Calculated properties

ωB97M-V without VV10//ωB97X-D3(BJ) gives gaseous TiF4(OH2) (name: aquatetrafluorotitanium) a dipole moment of 4.30 D.

HSE06 hybrid DFT predicts that interstitial Ga in 3C-GaP (charge +2, spin 1/2, about Td symmetry, nucleus: Ga with 4 P at 2.34 to 2.45 Å, 4.86 Å from the atom with the most spin, mean of 4 alike) (remark: the isotropic part lacks core polarization) has a principal ⁶⁹Ga hyperfine value (smallest in size) of 158 MHz, a principal ⁶⁹Ga hyperfine value (middle in size) of 158 MHz and a principal ⁶⁹Ga hyperfine value (largest in size) of 211 MHz.

r²SCAN ΔSCF on r²SCAN+rVV10 geometries predicts that a Cl atom (bonded to 3 Cu of the surface) of reacted SiCl4 (split into Cl3Si (on Cu) and Cl (on Cu)) on Cu(111) (clean surface) (at a coverage of 1.14/nm²) (remark: its lab check passed, but had no case like this; other products may be lower) has a core-level Cl 2p3/2 binding energy (from the Fermi level, calibrated to one measured line) of 198.32 eV.

HSE06 ΔSCF gives an N atom (bonded to 3 Si at 1.71 to 1.72 Å; 3.0 Å into the amorphous Si4O5N2 from the interface) in a stack of Si4O5N2/Si(001) (remark: atoms' shifts narrowly missed their lab check; one small model of the interface) a core-level N 1s binding-energy shift (relative to the mean line inside the amorphous Si4O5N2) of -0.35 eV.

r²SCAN-D4/SMD//B3LYP-D4 gives the Si–N bond-breaking reaction of Si(NH2)3-NHSiH3 (a cluster representing silicon nitride) with F⁻ and NH4⁺ in water (3 additional explicit water molecules, 1 M preassociated etchant, associative pathway) (remark: this method missed its lab check; probably overstates the barrier, as another protonated group would leave first; ωB97M-V's Si-N barriers are far below those from measured etch rates) a Gibbs energy barrier at 25 °C (largest rise from the reactants or any minimum reached first, even off the path) of 51.0 kJ/mol and a log10 of the Eyring rate per bond in s⁻¹ (25 °C, 1 mol/L of preassociated etchant) of 3.9.

optB86b-vdW predicts that a 6-layer stack of MoSe2 in AbA BcB AbA BcB AbA BcB stacking (sites lettered from the bottom, anions in capitals) (remark: not checked against measurements) has a spacing between the facing atomic planes of layers 1 and 2 (from the bottom) of 3.166 Å, a spacing between the facing atomic planes of layers 2 and 3 (from the bottom) of 3.167 Å, a spacing between the facing atomic planes of layers 3 and 4 (from the bottom) of 3.168 Å, a spacing between the facing atomic planes of layers 4 and 5 (from the bottom) of 3.167 Å and a spacing between the facing atomic planes of layers 5 and 6 (from the bottom) of 3.167 Å.

HSE06 on r²SCAN+rVV10 geometries predicts that the polar Pca2₁ phase of Hf0.25Zr0.75O2 with 6.25 cat.% Ge (unstressed, a single quasi-random Zr23Hf7Ge2O64 supercell, uniform P reversal in which polar and spacer layers trade places) (remark: the band's highest image may be no saddle; another path to the same state is lower) has a computed band gap (at the transition state) of 5.77 eV.

r2SCAN meta-GGA predicts that an O atom (bonded to 1 Ga and 3 Zn; 3.47 Å from the defect) at an O vacancy holding two H (charge 0; as two H on metals; the missing O was bonded to 2 In, 1 Ga and 1 Zn; nearest metals In at 2.1 Å, In at 2.1 Å, Ga at 2.3 Å, Zn at 2.8 Å and Ga at 3.3 Å) in a-In–Ga–Zn–O with cation ratio In:Ga:Zn = 3:1:2 (remark: not checked against measurements; a learned potential made the glass; includes a lasting rearrangement of the glass; with the core hole its sign may differ) has an initial-state O 1s binding-energy shift (relative to its element's mean in the defect-free film) of 0.10 eV and an initial-state O 1s binding-energy shift (relative to the same atom without the defect) of 0.23 eV.